Q: What does Quantum ESPRESSO (PBE, unrelaxed) give for ScIr (B2) at iridium richness 1?
A: The A_{100}/A_total is 2.85 %, the surface share of the most exposed facets is 61.2 % and the average electronic work function (EWF) is 3.92 eV.

Q: What does PBE surface energies in the Wulff construction give for TiN (B1) at nitrogen richness 0.5?
A: The A_{100}/A_total is 100 %.